formula, symmetry, case, method, remark, "formation energy relative to that of Fe's most stable site (extreme Ti-rich limit, where a native defect costs no energy) [eV]", "formation energy relative to that of Fe's most stable site (extreme Si-rich limit, where a native defect costs no energy) [eV]", formation energy relative to that of Fe's most stable site (chemical potentials midway between their two extremes) [eV]
orthorhombic titanium disilicide, "Fddd, #70", "Fe_Si center, a < b < c axis setting", DFT (r2SCAN), not checked against measurements, 0.00, 4.18, 1.44